Calculated properties

| compound | theory | remark | Q = E_f + E_m (E_f = 0 if no defect must form) [eV] |
|---|---|---|---|
| volume diffusion of cobalt in copper | RPBE+D4 | the same calculation in r2SCAN missed its lab check | 2.73 |